Calculated properties

| compound | case | theory | remark | result |
|---|---|---|---|---|
| amorphous In-Zn mixed oxide with a molar In-to-Zn ratio of 1:2 | O atom (neighbours Zn at 1.98 Å (which has 4 O), In at 2.06 Å (5 O), In at 2.10 Å (5 O); 2.53 Å from the defect) at an O vacancy (charge 0; the missing O was bonded to 2 In and 2 Zn; nearest metals In at 2.0 Å, Zn at 2.0 Å, Zn at 2.1 Å, In at 2.4 Å and Zn at 3.4 Å) | HSE06 on r²SCAN geometries | such values missed their lab check; a learned potential made the glass; it may ionize in a larger cell | oxygen-17 quadrupolar coupling C_Q 5.87 MHz; η (EFG) 0.62 |
| amorphous indium gallium zinc oxide with an atomic ratio of In:Ga:Zn = 4:1:1 | O atom (bonded to 2 In, 1 Ga and 1 Zn at 1.92 to 2.53 Å), undefected host, quenched structure no. 4 | HSE06 on r²SCAN geometries | such values missed their lab check; a learned potential made the glass | oxygen-17 quadrupolar coupling C_Q 3.07 MHz |
| amorphous Ga₂O₃ | O atom (bonded to 3 Ga; 3.21 Å from the defect) at interstitial H (charge -1; as a hydroxyl; nearest metals Ga at 2.4 Å, Ga at 2.5 Å, Ga at 2.5 Å, Ga at 2.6 Å and Ga at 2.9 Å) | LAK on r²SCAN geometries | such values missed their lab check; a learned potential made the glass; metals trap two of the electrons, and in HSE06 such forms are almost never as stable as charge +1 | oxygen-17 quadrupolar coupling C_Q 4.67 MHz |
| amorphous indium gallium zinc oxide with an atomic ratio of In:Ga:Zn = 3:1:1 | O atom (bonded to 1 In, 1 Ga and 1 Zn; 2.63 Å from the defect) at an O vacancy (charge 0; the missing O was bonded to 1 In and 2 Ga; nearest metals Ga at 1.6 Å, In at 1.7 Å, Ga at 2.4 Å, Zn at 2.6 Å and In at 3.4 Å) | DFT-r2SCAN | such values missed their lab check; a learned potential made the glass; the sign means little, as η is near 1 | oxygen-17 quadrupolar coupling C_Q 3.58 MHz; η (EFG) 0.99 |